First-principles data

Formula, Space group, System, Method, Remark, Electron effective mass [electron masses]
ordered Sn0.25Ge0.75Se0.75Te0.25, #6, under biaxial strain of -1.2% in the (001) plane, rev-vdW-DF2, doubtful: the gap is so narrow that the bands may be inverted, 0.20
caesium bromide, #221, fixed TlBr cell, MS0, -, 0.47
Al5In2P6As, #160, "+1.5% (11-20) biaxial strain, out-of-plane dimension fixed", DFT (r2SCAN), doubtful, 0.35
CrFCl2, #71, under biaxial strain of -1% in the (001) plane, rev-vdW-DF2, doubtful, 1.15
CB4Cl6O, #160, P = 0.5 GPa, rev-vdW-DF2, -, 3.03
Tl2MgSiTeSe3, #8, -, DFT-PBEsol, -, 0.27
Hf4Pt4TlInSb2, I-4, -, DFT (LDA), doubtful, 0.73
MnK2S2, #72, uniaxially strained by -0.75% along [100], DFT-PBEsol, -, 3.94